Computed values

Within HSE06, substitutional Li on the Al site (Li_Al) in AlN (charge +1, spin 3/2, about C3v symmetry, nucleus: Al with 4 N at 1.87 to 1.91 Å, 3.14 Å from the atom with the most spin, mean of 3 alike) is found to have a ²⁷Al CQ of -2.54 MHz, a quadrupolar asymmetry parameter ηQ of 0.84, a net unpaired spin inside the atomic Voronoi polyhedron of -0.001 electrons, a site-projected net spin of s character (PAW sphere) of -0.001 electrons and a d-orbital spin population in the atom's PAW sphere of 0.001 electrons.
Substitutional Be on the Al site (Be_Al) in sapphire (Al2O3) (charge 0, spin 1/2, about C1 symmetry, nucleus: Al with 6 O at 1.85 to 1.96 Å, 1.9 Å from the atom with the most spin) was studied in PBEsol on HSE06 geometries, where its ²⁷Al CQ equals -1.85 MHz and its net unpaired spin inside the atomic Voronoi polyhedron equals -0.003 electrons.